Computed values

At the r²SCAN level, a random alloy of Mn0.75Fe0.25CoP (space group Pnma) shows a volume of 11.2 Å³ per atom.

According to r²SCAN, YCuO3 (space group Pbcm) has a volume of 12.1 Å³ per atom.